DFT results

PBE run on SnSb [P-6m2] finished: E_f = 0.13 eV atom⁻¹
LAK run on Ag4SrCS [P-6m2] (remark: doubtful: it includes the strain energy of another functional's geometry) finished: E_f = 0.47 eV atom⁻¹
PBEsol run on AuCu2Sn [Ama2] finished: E_f = -0.03 eV atom⁻¹
PBEsol run on VSiC2 [P63mc] finished: E_f = 0.10 eV atom⁻¹
PBEsol run on BaCaYAsO6 [F-43m] (remark: doubtful: it includes the strain energy of another functional's geometry) finished: E_f = -2.61 eV atom⁻¹
PBE run on BaSrHfNbO6 [F-43m] finished: E_f = -3.04 eV atom⁻¹
PBE run on V3Fe2Si [Fd-3m] finished: E_f = -0.31 eV atom⁻¹
PET-MAD-S 1.6 (machine-learned potential) run on CsPbF2I [Pmmm] finished: E_f = -2.25 eV atom⁻¹
rev-vdW-DF2 run on HgI (mercurous iodide) [F-43m] finished: E_f = -0.13 eV atom⁻¹; vs measured: HgI (I4/mmm): formation enthalpy -60.3 kJ/mol (298 K)
SevenNet-0 (machine-learned potential) run on Al6P5As [P-4m2] finished: E_f = -0.62 eV atom⁻¹
PBE run on CaCdAsBr [P-6m2] finished: E_f = -0.96 eV atom⁻¹
PBE run on ZrTiO4 [C2] finished: E_f = -3.10 eV atom⁻¹; vs measured: ZrTiO4 (Pbcn): formation enthalpy -2024.1 kJ/mol (298 K)
LDA run on PdIrGe [P63/mmc] finished: E_f = -0.11 eV atom⁻¹
PBE run on CoAu2InSb [P3m1] finished: E_f = 0.16 eV atom⁻¹
MACE-MPA-0 (machine-learned potential) run on Cs2Fe2Cl3I3 [Cm] (remark: doubtful: it relaxed to a cell whose proportions differ from the given one's by over 8%) finished: E_f = -1.10 eV atom⁻¹
MACE-MPA-0 (machine-learned potential) run on Pt2Pd2GeSi3 [Pm] finished: E_f = -0.58 eV atom⁻¹